DFT results

crystal, symmetry, case, method, remark, result
GaGe2SbTe5, "P3m1, no. 156", -, LAK, -, density of states N(E) averaged over approximately EF ± 0.2 eV 0.232 states/eV per atom
SrCaMoWO8, "I-4, no. 82", -, r2SCAN, doubtful, conduction-band effective mass 3.25 mₑ
KLiTa2O6, "Pmm2, no. 25", under uniaxial strain of -0.8% in the [010] direction, PBE, -, "E_strained − E_unstrained 0.870 meV atom⁻¹; uniaxial stress (+ tensile, − compressive) -2.522 GPa"
Cu2NiPb, "Fm-3m, no. 225", -, SevenNet-l3i5 (machine-learned potential), -, frequency of the lowest Γ-point optical mode (negative values denote imaginary frequencies) 74.78 cm-1
LiNbCl6, "R-3, no. 148", -, PBE0@PBE, -, computed Eg 4.36 eV
Cu4GaTaO8, I-4m2, -, PET-OMat-S (machine-learned potential), -, arithmetic mean of the Voigt and Reuss shear moduli 33.73 GPa; Hill-averaged Young's modulus 87.42 GPa; C11 253.1 GPa; C12 103.0 GPa; C13 48.99 GPa; C33 38.46 GPa
NbMo7N8, P3m1, -, PBE, -, mass per unit volume 8.902 g cm⁻³; nearest-neighbor distance averaged over all atoms 2.164 Å; lattice constant a 5.763 Å; lattice constant c 5.686 Å; average of the 6 shortest interatomic distances from the Nb site 2.198 Å
ordered In0.5Al0.5N, "P3m1, no. 156", -, PBE, doubtful, average high-frequency dielectric constant 6.094; static refractive index n(0) averaged over directions 2.469
NaLiBi2Se4, P4mm, -, WC, doubtful: the gap is so narrow that the bands may be crossed or inverted, computed Eg 0.13 eV
Ta3Nb3Si4, Amm2, -, PBE, -, mean atomic volume 16.0 Å³ per atom
ZrNb3Si2Ge2, "Pmm2, no. 25", +0.8% (001) biaxial strain, PBEsol, -, mean atomic volume 16.6 Å³ per atom
LiMg2Ga, "Fm-3m, no. 225", -, MACE-MPA-0 (machine-learned potential), -, bulk modulus B0 32 GPa
Li2TaNbO6, R3, +1.5% biaxial strain in the (0001) plane, HSE06@PBE, -, computed Eg 6.00 eV
AgInBi, "Imm2, no. 44", under uniaxial strain of +1% in the [010] direction, WC, -, density of states N(E) averaged over approximately EF ± 0.2 eV 0.427 states/eV per atom; average Fermi velocity 9.294 10⁵ m/s
HfGeZrTiO8, "I-4, no. 82", -, PBEsol, -, conduction-band effective mass 2.37 mₑ
Zr3TiSe8, Pmm2, -, LDA, doubtful: it includes the strain energy of another functional's geometry, ΔEf -1.21 eV per atom